Calculated properties

| Compound | Symmetry | Case | Method | Remark | Local magnetic moment of the V defect atom, positive when parallel to the cell's total moment [Bohr magnetons] |
|---|---|---|---|---|---|
| Al | Fm-3m | substitutional vanadium impurity | RPBE | it's magnetic in only some functionals | 0.00 |